When In7AlAs2Sb6 (space group Pm) is calculated with HSE06, the computed direct band gap is 0.220 eV.
When NbTaN (space group No. 129) is calculated with LDA (remark: doubtful: it includes the strain energy of another functional's geometry), the formation enthalpy is -0.96 eV per atom.